Task: estimate the r²SCAN result for Zr3Ti2 [C2/c].
Answer: states at the Fermi level per eV per atom of its element (Zr 4d) 0.59 and states at the Fermi level per eV per atom of its element (Ti 3d) 1.02

Q: What does r2SCAN+rVV10 give for Ba4SbP2 [I-42d]?
A: The states at the Fermi level per eV per atom of its element (Ba 5d) is 0.31, the states at the Fermi level per eV per atom of its element (Sb 5s) is 0.010, the states at the Fermi level per eV per atom of its element (Sb 5p) is 2.18 and the states at the Fermi level per eV per atom of its element (P 3p) is 1.62.

Task: estimate the r²SCAN result for NiCu6Ga [I4/mmm].
Answer: states at the Fermi level per eV per atom of its element (Ni 3d) 0.49, states at the Fermi level per eV per atom of its element (Cu 3d) 0.11, states at the Fermi level per eV per atom of its element (Ga 4s) 0.12 and states at the Fermi level per eV per atom of its element (Ga 4p) 0.32

Q: What does r²SCAN give for La6Ir4Ag [Cmcm]?
A: The states at the Fermi level per eV per atom of its element (La 5d) is 0.56, the states at the Fermi level per eV per atom of its element (La 4f) is 0.053, the states at the Fermi level per eV per atom of its element (Ir 5d) is 0.14 and the states at the Fermi level per eV per atom of its element (Ag 4d) is 0.025.

Q: What does r²SCAN give for Sc3IrZn3Ge2 [P-62m]?
A: The states at the Fermi level per eV per atom of its element (Sc 3d) is 0.66, the states at the Fermi level per eV per atom of its element (Ir 5d) is 0.39, the states at the Fermi level per eV per atom of its element (Zn 3d) is 0.017, the states at the Fermi level per eV per atom of its element (Ge 4s) is 0.008 and the states at the Fermi level per eV per atom of its element (Ge 4p) is 0.26.

Task: estimate the r²SCAN result for Ti4CuGaN2 [P-6m2].
Answer: states at the Fermi level per eV per atom of its element (Ti 3d) 0.85, states at the Fermi level per eV per atom of its element (Cu 3d) 0.22, states at the Fermi level per eV per atom of its element (Ga 4s) 0.011, states at the Fermi level per eV per atom of its element (Ga 4p) 0.13 and states at the Fermi level per eV per atom of its element (N 2p) 0.055

Q: What does r²SCAN give for Sr3Zn2Ga9 [Immm]?
A: The states at the Fermi level per eV per atom of its element (Sr 4d) is 0.36, the states at the Fermi level per eV per atom of its element (Zn 3d) is 0.010, the states at the Fermi level per eV per atom of its element (Ga 4s) is 0.066 and the states at the Fermi level per eV per atom of its element (Ga 4p) is 0.25.

Q: What does r²SCAN give for Zr5O2 [C2/c]?
A: The states at the Fermi level per eV per atom of its element (Zr 4d) is 0.42 and the states at the Fermi level per eV per atom of its element (O 2p) is 0.029.

Q: What does r²SCAN give for CaCuAuSi2 [I-4m2]?
A: The states at the Fermi level per eV per atom of its element (Ca 3d) is 0.23, the states at the Fermi level per eV per atom of its element (Cu 3d) is 0.11, the states at the Fermi level per eV per atom of its element (Au 5d) is 0.10 and the states at the Fermi level per eV per atom of its element (Si 3p) is 0.32.

Q: What does r²SCAN give for CoPd3 [P4/mmm]?
A: The states at the Fermi level per eV per atom of its element (Co 3d) is 1.65 and the states at the Fermi level per eV per atom of its element (Pd 4d) is 0.53.

Task: estimate the r²SCAN result for Ce2PS [I41/amd].
Answer: states at the Fermi level per eV per atom of its element (Ce 5d) 0.51, states at the Fermi level per eV per atom of its element (Ce 4f) 0.45, states at the Fermi level per eV per atom of its element (P 3p) 0.057 and states at the Fermi level per eV per atom of its element (S 3p) 0.030

Q: What does r²SCAN give for YZr2Ti2 [P4/mbm]?
A: The states at the Fermi level per eV per atom of its element (Y 4d) is 0.56, the states at the Fermi level per eV per atom of its element (Zr 4d) is 1.00 and the states at the Fermi level per eV per atom of its element (Ti 3d) is 0.93.

Task: estimate the r2SCAN+rVV10 result for Ba4SbAs2 [I-42d].
Answer: states at the Fermi level per eV per atom of its element (Ba 5d) 0.36, states at the Fermi level per eV per atom of its element (Sb 5s) 0.012, states at the Fermi level per eV per atom of its element (Sb 5p) 2.37, states at the Fermi level per eV per atom of its element (As 4s) 0.009 and states at the Fermi level per eV per atom of its element (As 4p) 1.91

Q: What does r²SCAN give for MgNiAl4 [Pmma]?
A: The states at the Fermi level per eV per atom of its element (Ni 3d) is 0.22 and the states at the Fermi level per eV per atom of its element (Al 3p) is 0.19.

Task: estimate the r²SCAN result for La2GaGe6 [C2/m].
Answer: states at the Fermi level per eV per atom of its element (La 5d) 0.38, states at the Fermi level per eV per atom of its element (La 4f) 0.084, states at the Fermi level per eV per atom of its element (Ga 4s) 0.083, states at the Fermi level per eV per atom of its element (Ga 4p) 0.090, states at the Fermi level per eV per atom of its element (Ge 4s) 0.050 and states at the Fermi level per eV per atom of its element (Ge 4p) 0.16

Q: What does r²SCAN give for Ir2HfSi [Cmcm]?
A: The states at the Fermi level per eV per atom of its element (Ir 5d) is 0.70, the states at the Fermi level per eV per atom of its element (Hf 5d) is 0.46 and the states at the Fermi level per eV per atom of its element (Si 3p) is 0.20.

Task: estimate the r²SCAN result for Y5Si2Se2 [Cmce].
Answer: states at the Fermi level per eV per atom of its element (Y 4d) 0.96, states at the Fermi level per eV per atom of its element (Si 3p) 0.12 and states at the Fermi level per eV per atom of its element (Se 4p) 0.053

Task: estimate the r²SCAN result for La2Rh3AuGa4 [P-4m2].
Answer: states at the Fermi level per eV per atom of its element (La 5d) 0.95, states at the Fermi level per eV per atom of its element (La 4f) 0.12, states at the Fermi level per eV per atom of its element (Rh 4d) 0.81, states at the Fermi level per eV per atom of its element (Au 5d) 0.26, states at the Fermi level per eV per atom of its element (Ga 4s) 0.061 and states at the Fermi level per eV per atom of its element (Ga 4p) 0.62

Q: What does r²SCAN give for MnAl2 [Pnma]?
A: The states at the Fermi level per eV per atom of its element (Mn 3d) is 0.68 and the states at the Fermi level per eV per atom of its element (Al 3p) is 0.14.

Task: estimate the r²SCAN result for Y8P4S3 [C2/m].
Answer: states at the Fermi level per eV per atom of its element (Y 4d) 0.68, states at the Fermi level per eV per atom of its element (P 3p) 0.085 and states at the Fermi level per eV per atom of its element (S 3p) 0.072

Task: estimate the r²SCAN result for TaNb4In [C2/m].
Answer: states at the Fermi level per eV per atom of its element (Ta 5d) 0.60, states at the Fermi level per eV per atom of its element (Nb 4d) 1.03, states at the Fermi level per eV per atom of its element (In 5s) 0.037 and states at the Fermi level per eV per atom of its element (In 5p) 0.32

Q: What does r²SCAN give for Fe2VSe4 [C2/m]?
A: The states at the Fermi level per eV per atom of its element (Fe 3d) is 0.23, the states at the Fermi level per eV per atom of its element (V 3d) is 0.72 and the states at the Fermi level per eV per atom of its element (Se 4p) is 0.18.

Task: estimate the r²SCAN result for NaPd3Ge2 [Imma].
Answer: states at the Fermi level per eV per atom of its element (Pd 4d) 0.16, states at the Fermi level per eV per atom of its element (Ge 4s) 0.049 and states at the Fermi level per eV per atom of its element (Ge 4p) 0.23

Task: estimate the r²SCAN result for MgPd2 [Pnma].
Answer: states at the Fermi level per eV per atom of its element (Pd 4d) 0.14

Task: estimate the r²SCAN result for PdAu8Zn2 [C2/m].
Answer: states at the Fermi level per eV per atom of its element (Pd 4d) 0.35, states at the Fermi level per eV per atom of its element (Au 5d) 0.087 and states at the Fermi level per eV per atom of its element (Zn 3d) 0.006

Q: What does r²SCAN give for Cr3GaC [Pm-3m]?
A: The states at the Fermi level per eV per atom of its element (Cr 3d) is 0.66, the states at the Fermi level per eV per atom of its element (Ga 4s) is 0.00, the states at the Fermi level per eV per atom of its element (Ga 4p) is 0.007 and the states at the Fermi level per eV per atom of its element (C 2p) is 0.022.

Q: What does r2SCAN+rVV10 give for CsTlAgTe2 [C2/m]?
A: The states at the Fermi level per eV per atom of its element (Tl 6s) is 0.18, the states at the Fermi level per eV per atom of its element (Tl 6p) is 0.040, the states at the Fermi level per eV per atom of its element (Ag 4d) is 0.015, the states at the Fermi level per eV per atom of its element (Te 5s) is 0.007 and the states at the Fermi level per eV per atom of its element (Te 5p) is 0.23.

Task: estimate the r²SCAN result for CoPt4 [I4/m].
Answer: states at the Fermi level per eV per atom of its element (Co 3d) 0.88 and states at the Fermi level per eV per atom of its element (Pt 5d) 0.81

Task: estimate the r²SCAN result for Ti2Zn2Ga [Cmmm].
Answer: states at the Fermi level per eV per atom of its element (Ti 3d) 1.24, states at the Fermi level per eV per atom of its element (Zn 3d) 0.012, states at the Fermi level per eV per atom of its element (Ga 4s) 0.018 and states at the Fermi level per eV per atom of its element (Ga 4p) 0.12

Task: estimate the r²SCAN result for TiNb3 [P4/mmm].
Answer: states at the Fermi level per eV per atom of its element (Ti 3d) 1.48 and states at the Fermi level per eV per atom of its element (Nb 4d) 1.20

Task: estimate the r²SCAN result for Y4Ir3Ge [Pmm2].
Answer: states at the Fermi level per eV per atom of its element (Y 4d) 0.39, states at the Fermi level per eV per atom of its element (Ir 5d) 0.35, states at the Fermi level per eV per atom of its element (Ge 4s) 0.015 and states at the Fermi level per eV per atom of its element (Ge 4p) 0.74

Task: estimate the r²SCAN result for ScAu2In [P4/mmm].
Answer: states at the Fermi level per eV per atom of its element (Sc 3d) 0.58, states at the Fermi level per eV per atom of its element (Au 5d) 0.061, states at the Fermi level per eV per atom of its element (In 5s) 0.14 and states at the Fermi level per eV per atom of its element (In 5p) 0.33